| Crystal | Space group | Case | Functional | Result |
|---|---|---|---|---|
| Ti4Mo3 | Cm, monoclinic | at 15 GPa | r2SCAN meta-GGA | mean density of states in a window of roughly ±0.2 eV centred on E_F 1.032 states/eV per atom |
| Cd2InVAs4 | I-4, tetragonal | +0.75% isotropic strain within the (001) plane | PBEsol+DMFT | maximum long-time d-shell magnetic moment in the paramagnetic phase 0.108 μ_B; largest instantaneous d-shell magnetic moment 1.818 μ_B; quasiparticle mass enhancement 1.118 |
| Ni2CoAl4 | P4/mmm | - | DFT (PBEsol) | transverse sound velocity v_t of the polycrystalline aggregate 3.726 km/s; θ_D^el 527.5 K |
| InGa3N3Sb | Cm | +1.2% biaxial strain in the (001) plane | AM05 | mean atomic volume 19 Å^3/atom |
| Al4BAs5 | I-4m2, tetragonal | - | DFT (PBEsol) | mean atomic volume 21 Å^3/atom |
| Pt4In | Imma, orthorhombic | - | PET-OMat-S (machine-learned potential) | mean atomic volume 17 Å^3/atom |
| MgScIr4 | F-43m, cubic | - | r2SCAN meta-GGA | bulk modulus 226 GPa |
| SrY2F8 | P4/mmm, tetragonal | - | HSE06 hybrid DFT | conduction-band effective mass 0.66 m_0 |